Calculations on adsorbed AsH3 on 4H-SiC(0001):H with every surface Si site bearing one H (adsorbed as the whole molecule, 1.02 per square nanometre) with rev-vdW-DF2//r2SCAN+rVV10 (remark: not checked against measurements) yield an electronic adsorption energy ΔE_ads, exothermic negative of -0.14 eV.
With r2SCAN, we obtain for an O atom (bonded to 3 In; 3.42 Å from the defect) at an O vacancy (charge 0; the missing O was bonded to 1 In and 2 Ga; nearest metals Ga at 1.6 Å, Ga at 1.9 Å, In at 2.0 Å, Ga at 3.2 Å and In at 3.2 Å) in a-In-Ga-O (cation ratio In:Ga = 3:1) (remark: such values missed their lab check; a learned potential made the glass) a C_Q(¹⁷O) of 5.35 MHz and a ηQ of 0.33.
With RPBE//rev-vdW-DF2, we obtain for the reaction Al(Me-amd)(CH3)2* → Al(Me-amd)(CH3)* + CH3* on Co(0001) (Me-amd: N,N'-dimethylacetamidinate) (remark: an earlier saddle may be higher; only an estimate, as no saddle converged) an ETS relative to the gas-phase reactant of 1.46 eV.
With CCSD(T)//ωB97X-D3(BJ), we obtain for the gas-phase dissociative ionization e⁻ + AlMe2(CF3) → AlMe2⁺ + CF3 + 2 e⁻ (remark: not checked against measurements) a 0 K thermochemical limit for the reaction of 9.77 eV.
Calculations on a Cl atom (bonded to Ta) of intact adsorbed TaCl5 on clean (110) surface of molybdenum (adsorbate coverage of 0.89 per nm²) with r2SCAN ΔSCF on r2SCAN+rVV10 geometries (remark: not checked against measurements; at best metastable, as a reacted form is lower; a charge-transfer final state, so the main line may lie higher) yield a Cl 2p3/2 binding energy plus the adsorbate-free surface's work function, minus the 2p3/2 binding energy of Cl bonded to Ta in gaseous TaCl5 at 2.27 Å from its heavy neighbor of -4.18 eV and a final-state (screening) part of the Cl 2p3/2 shift (relative to Cl bonded to Ta in gaseous TaCl5, 2.27 Å from its heavy neighbour, after adding the adsorbate-free surface's work function) of -1.97 eV.
With PBEsol, we obtain for O-substituted N site in an a-Ta2O5 stack with TiN(001) electrodes on both sides and 5.2 more O per square nanometre (within the electrode, d = 4.3 Å from interface 1, site with 6 Ti bonds, 8.6×10¹³ cm^-2) (remark: one site in one model; only its sign was checked against measurements) an electron barrier shift (positive for an increase in effective work function) of 0.00 eV.
With r2SCAN+rVV10, we obtain for the reaction P=O + H2O → P(OH)-OH of one molecule with one P=O bond in phosphorus-doped oxide (PSG) with 1 P per 8 Si (Si32P4O74 cell) (at one 1.45 Å bond picked for a low transition state and for a low product, with the attacked P bonded to 4 O, and the double bond's O to 1 P, with the molecule beside it, before it reacts) (remark: the glass is a bond-switching model) a distance from the attacked P to the double bond's O of 1.45 Å, a P(attacked)–O(molecule) distance of 2.74 angstrom, a d(O_molecule–H_transferred) of 0.97 angstrom and a distance from the double bond's O to the transferred H of 2.19 Å.
Calculations on a Zn atom (bonded to 3 O and 1 H; to 4 O without the defect; 2.04 Å from the defect) at an O vacancy holding one H (charge -1; as H on metal; the missing O was bonded to 1 In, 1 Ga and 2 Zn; nearest metals Ga at 1.7 Å, Zn at 2.1 Å, In at 2.5 Å, Zn at 2.9 Å and Zn at 3.5 Å) in amorphous phase of In-Ga-Zn-O with 4:2:3 cation stoichiometry with HSE06 on r2SCAN geometries (remark: such values missed their lab check; a learned potential made the glass; it may ionize in a larger cell; metals trap two of the electrons, and in HSE06 such forms are almost never as stable as charge +1) yield a ⁶⁷Zn quadrupolar coupling constant C_Q of -43.0 MHz.
Calculations on the band of the rock of CH3 bonded to N (the highest in wavenumber of 3 such; 3 modes per cell) at the reacting site after the step N-H* + Hf(NMe2)4 → N-Hf(NMe2)3* + HNMe2 on AlN(10-10) slab with a single H adsorbed on every top-layer N and a single NH2 on every top-layer Al (in-plane cell area of 0.9 nm²) with PBEsol (remark: not checked against measurements; the product may have lower forms) yield an IR intensity per cell with the field normal to the surface of 14 km/mol.
With RPBE, we obtain for Ca_i in calcium silicide CaSi2 (R-3m, No. 166) (remark: not checked against measurements) an E_f,eff (300 °C, stoichiometric composition) of 3.73 eV.
With ωB97X-D3(BJ), we obtain for gaseous SiI(OMe)2⁻ (singlet, anion of: iododimethoxosilicon) an E_ZPE of 2.334 eV.
With harmonic transition-state theory on RPBE//rev-vdW-DF2, we obtain for the reaction CH3C* → CH2C* + H* on Al-terminated Al3Ta(110) a log10(kf/s⁻¹) at 200 °C of -0.3, a log10(kf/s⁻¹) at 300 °C of 1.9, a log10(kf/s⁻¹) at 400 °C of 3.5 and a log₁₀(k_−1/s⁻¹), reverse step, per site with θ = 1 for each reacting adsorbate, T = 300 °C of 6.7.
With r2SCAN+rVV10, we obtain for vacancy-compensated La-doped Pca2₁ ZrO2, La on 6.25% of cation sites and vacancies on 1.56% of O sites ((001) film, -3% biaxial strain, Zr30La2O63 SQS cell, single domain, axis 1 = long axis, axis 3 ∥ P (fluorite reference)) (remark: not checked against measurements; functionals disagree widely) an e33 piezoelectric coefficient of -0.53 C m⁻².
With binary-encounter-Bethe (BEB) theory on Hartree-Fock orbitals with an ωB97M-V threshold, we obtain for gaseous RhMe3 (name: trimethylrhodium) (remark: not checked against measurements; Hartree-Fock's electronic state may differ from DFT's) a σ_max (total electron-impact ionization) of 15.5 Å² and an energy of the electron-impact ionisation cross-section maximum of 74 eV.
With r2SCAN+rVV10, we obtain for the reaction O-Ta(NtBu)(NEt2)2* + H2O → O-Ta(NtBu)(NEt2)(OH)* + HNEt2 (co-reactant's ligand exchange; following O-H* + Ta(NtBu)(NEt2)3 → O-Ta(NtBu)(NEt2)2* + HNEt2; the grafted Ta is bonded to two O of the surface) on amorphous InGaZnO4 with 6.9 OH per nm² (1.16 nm² cell) (remark: one patch of a glass that a learned potential made; the reference surface relaxed to a lower form) a new Ta-O bond length in the product of 1.93 angstrom.
With HSE06 on r2SCAN geometries, we obtain for an O atom (bonded to 2 Ga and 1 Zn at 1.79 to 1.94 Å) in amorphous phase of In-Ga-Zn-O with 5:1:3 cation stoichiometry (pristine, quenched model 4) (remark: such values missed their lab check; a learned potential made the glass) a C_Q(¹⁷O) of 6.06 MHz.